DFT results

bare Pd(111), C atom (bonded to O and 2 C, and to Pd of the surface; C-O 1.32 Å, C-C 1.46 to 1.51 Å, C-surface Pd 2.19 Å) of intact adsorbed acetylacetone (enol), coverage 0.95 per nm² by r²SCAN ΔSCF on r²SCAN+rVV10 geometries (remark: its lab check passed, but had no case like this) -> C 1s binding energy (referenced to the Fermi level, calibrated to one measured line) 285.52 eV
decomposition of SiHCl3* to SiCl3* + H* over Co/Si-terminated CoSi(100) in the presence of coadsorbed PF3 (4.3 nm⁻²), 1.17 nm² cell by optB88-vdW//rev-vdW-DF2 (remark: the same calculation in rev-vdW-DF2 missed its lab check on clean surfaces' barriers; an adsorbed state may be short-lived) -> forward barrier E_a,fwd, referenced to the adsorbed reactant 0.31 eV
substitutional F at the O site in low-density amorphous InGaZnO4 (ρ = 5.53 g/cm³), at an O site originally bonded to Ga at 1.86 Å, Zn at 1.96 Å, In at 2.11 Å by hybrid DFT (HSE06) (remark: a learned potential made the glass; not checked against measurements; one site in one model) -> Fermi level, counted upwards from the conduction band minimum, at which the ion takes two electrons and parts into a neutral O vacancy and a distant ion (charge +1) 0.38 eV
GaP [F-43m, No. 216], Cu substituting for Ga at the P core of the Lomer edge dislocation, Burgers vector 1/2⟨110⟩, line along ⟨110⟩, glide plane (001), core structure: 5/7 ring, one defect per 15.4 Å of line by dielectric-dependent r²SCAN hybrid on r²SCAN geometries (remark: the same calculation in r2SCAN missed its lab check in Si; includes the potential of a charged line, which depends on the cell; the crystal between the cell's cores is strongly sheared) -> binding energy to the dislocation in charge state -2 (positive = attractive) 1.35 eV